HSE predicts that Ru on the Zr site in monoclinic zirconium oxide in P21/c, No. 14 (total magnetic moment 3 μB for q = +1 and 2 μB for q = 0) (remark: the host also self-traps holes; such values missed their lab check) has an emission width at 0 K (hole capture at charge 0) of 0.50 eV. B2GP-PLYP-D3(BJ)//ωB97X-D3(BJ) predicts that the gas-phase dissociative ionization e⁻ + Rh(EtCp)(cod) → Rh(EtCp) + cod⁺ + 2 e⁻ (cod: 1,5-cyclooctadiene) (remark: not checked against measurements) has a thermochemical threshold energy at 0 K of 12.81 eV. r²SCAN gives a Ga atom (bonded to 5 O; 2.51 Å from the defect) at interstitial H (charge -1; as a hydroxyl; nearest metals Zn at 2.3 Å, Ga at 2.5 Å, In at 2.7 Å, In at 2.7 Å and In at 2.7 Å) in amorphous In-Ga-Zn-O (In:Ga:Zn = 3:2:1) (remark: such values missed their lab check; a learned potential made the glass; it may ionize in a larger cell; metals trap two of the electrons, and in HSE06 such forms are almost never as stable as charge +1; includes a lasting rearrangement of the glass) a quadrupole coupling C_Q of ⁷¹Ga of 11.8 MHz and a field-gradient asymmetry η of 0.86. RPBE + defect scattering theory gives off-center substitutional F at the Al site in cubic nickel monoaluminide in Pm-3m, No. 221 (remark: not checked against measurements) a residual resistivity in the dilute limit of 10.7 μΩ cm per at.%. PBEsol + transition-state theory with r2SCAN vibrations predicts that interstitial Cu in monoclinic CuAl in C2/m, No. 12 (β = 125°) (remark: the same calculation in r2SCAN missed its lab check on diffusion in compounds) has a log10 of the defect's own diffusion coefficient in cm²/s at 300 °C (along b) of -13.7. r2SCAN+rVV10 gives the reaction [C3H8Si]H* + RuO4 → [C3H8Si]ORuO2(OH)* at a full inhibitor layer of (dimethylamino)trimethylsilane (bound by SiMe3(NMe2) + H* → SiC3H9* + C2H7N; 2.8 per nm²) on amorphous SiO2 with 4.1×10¹⁴ OH/cm² (cell footprint 1.45 nm²) (remark: not checked against measurements; an unconfirmed saddle; one patch of a glass that a learned potential made; the slab has a lower form) a transition-state energy (relative to the separated reactants) of 0.84 eV and an activation barrier (from the adsorbed state) of 1.29 eV. ωB97M-V//r2SCAN+rVV10 with a CCSD(T) cluster correction gives the reaction SiH4(g) + Cl* → H* + SiH3Cl(g) (exchange with a surface group; the two bonds swap partners) at a surface Ge atom on (2×1) phase of Cl-covered Ge(001) (cell cross-section 2.56 nm² parallel to the surface) (remark: not checked against measurements) an activation barrier (from the adsorbed state) of 1.36 eV, a transition-state energy (relative to the separated reactants) of 1.20 eV, a reverse barrier (from the adsorbed products) of 1.77 eV and an overall barrier (largest rise from any state to a later one, desorption included) of 1.36 eV. RPBE//rev-vdW-DF2 gives HCOOH(a) → HCOO(a) + H(a) on the Mo(110) surface with a preadsorbed oxygen density of 6.2 atoms/nm² (1.12 nm² of surface per periodic cell) (remark: not checked against measurements; the layer rearranges into a higher form than its reference, and a lower one may exist) a reaction energy (each species adsorbed separately) of -1.14 eV. scalar-relativistic PBE0 gives the In–Pb pair (neutral atoms, isolated) (lowest-lying state found, central collision (b = 0), energy in the centre-of-mass frame) (remark: not checked against measurements; lacks spin-orbit coupling, which matters here) a distance of closest approach (at 1 eV) of 2.176 Å, a distance of closest approach (at 3 eV) of 2.043 Å, a distance of closest approach (at 10 eV) of 1.814 Å, a distance of closest approach (at 30 eV) of 1.566 Å and a distance of closest approach (at 100 eV) of 1.286 Å. RPBE on rescaled rev-vdW-DF2 geometries gives the Al3Sc(111) slab with one In atom substituted at the Sc site 0.2 Å below its Al/Sc-terminated surface (In moves off-site on relaxation) (remark: the same calculation in rev-vdW-DF2 missed its lab check on pure metals) a substitution energy (In taken from gaseous InH3 minus 3/2 H2, Sc returned to solid Sc) of -0.32 eV and a segregation energy (from the like site 4.9 Å deep, negative if this site is favored) of -1.92 eV. LAK on r2SCAN geometries gives an In atom (neighbours O at 2.13, 2.17, 2.18, 2.26, 2.26 and 2.38 Å; nearest metal Ga at 3.31 Å; 4.84 Å from the defect) at an O vacancy holding one H (charge 0; as H on metal; the missing O was bonded to 1 In and 2 Ga; nearest metals Ga at 1.6 Å, Ga at 1.7 Å, In at 2.9 Å, Ga at 3.1 Å and Ga at 3.2 Å) in In-Ga-O in the amorphous phase (In:Ga at. ratio 1:2) (remark: not checked against measurements; a learned potential made the glass; the isotropic part lacks core polarization; this form is never the stable one in HSE06) an isotropic ¹¹⁵In hyperfine coupling of 87.0 MHz, a principal ¹¹⁵In hyperfine value (smallest in size) of 83.0 MHz, a principal ¹¹⁵In hyperfine value (middle in size) of 83.0 MHz and a principal ¹¹⁵In hyperfine value (largest in size) of 93.0 MHz. ωB97M-V/SMD//B3LYP-D4 with no outer waters predicts that [TiO(OH)3]⁻ in aqueous solution (tetrahedral, S = 0) has a Wiberg bond order from Ti to oxo of 1.71 and a Wiberg bond order from Ti to hydroxide of 0.77.